Computed values

HSE06 on r²SCAN geometries run on a-InGaZnO4 cooled at a rate of 270 × 10¹² K/s, O atom (bonded to 3 In and 1 Zn; 3.55 Å from the defect) at an O vacancy holding two H (charge +2; as one H on metal and a hydroxyl; the missing O was bonded to 2 In and 2 Zn; nearest metals Zn at 1.7 Å, Zn at 1.9 Å, In at 2.9 Å, In at 3.4 Å and Ga at 3.5 Å) (remark: such values missed their lab check; a learned potential made the glass; includes a lasting rearrangement of the glass) finished: quadrupole coupling C_Q of ¹⁷O = 3.71 MHz